With HSE06 hybrid DFT, we obtain for LiS₂Y in P3̄m1, no. 164 a calculated band gap of 2.9 eV.
Calculations on PbSe2 in I4/mcm (-0.75% uniaxial strain along [100]) with GGA-PBEsol yield a calculated band gap of 0.0 eV.